1. orthorhombic Ba2Si5N8 (010) surface (Pmn21), Si-terminated, with 2 N beneath, from the bulk band edges: hybrid DFT (HSE06) electron affinity 0.28 eV
2. monoclinic Cs2Na3TlO4 (011) surface (P21/c), O-terminated, with Na beneath, from the bulk band edges: DFT (r2SCAN) electron affinity 1.33 eV
3. NiScON (P4/mmm), (110) surface, ending in NiScON over NiScON, from the bulk band edges: hybrid DFT (HSE06) electron affinity 2.16 eV
4. cubic InTaF6 (110) surface (Fm-3m), terminated by 2 F, with InTaF2 beneath, from the bulk band edges: DFT (r2SCAN) electron affinity 3.39 eV